[LDA] NiMn2Se4 (Fd-3m): magnetic moment = 0.75 μB/atom
[LAK] Mn3S2Se (I-4m2), ferromagnetic order: magnetic moment = 2.50 μB/atom
[r2SCAN] W2IrCo5 (Amm2), at the lattice parameters of Ta2IrCo5: magnetic moment = 0.44 μB/atom
[LDA] Ru4Mn (R-3m), at 4.5 GPa: magnetic moment = 0.00 μB/atom
[PW91] nickel: magnetic moment = 0.63 μB/atom; vs lab value: saturation moment per atom 0.6 μB (fcc)
[PBE] MnCoPd3Ni3 (P-4m2), (001) plane strained biaxially by -0.5%: magnetic moment = 1.07 μB/atom
[r2SCAN] LuPrSn6 (P4/mmm): magnetic moment = 0.33 μB/atom
[rSCAN] CuAl2-type iron distannide, ferromagnetic order: magnetic moment = 0.59 μB/atom
[LAK] europium(II) oxide (Fm-3m), uniaxial strain ε = +0.5% along [111]: magnetic moment = 3.50 μB/atom; vs lab value: unstrained EuO (Fm-3m): saturation moment per atom 3.4 μB (ground state)
[LDA] Ca3Mn2O7 (Cmcm), -3.6% biaxial (001) strain at constant perpendicular cell length: magnetic moment = 0.50 μB/atom
[LDA] Fe2RuPd (P4/mmm), at the lattice parameters of Fe2CoPd: magnetic moment = 1.23 μB/atom
[PBE] La2VAlO6 (P4/mmm): magnetic moment = 0.19 μB/atom